DFT results

Q: What does DFT-PBEsol give for the neutral Ba vacancy in Ba2Ag2CS (P-6m2, No. 187) (24-atom cell)?
A: The mean outward displacement of first-shell atoms from the defect site is -0.322 Å and the displacement d_max of the most displaced host atom is 0.794 Å.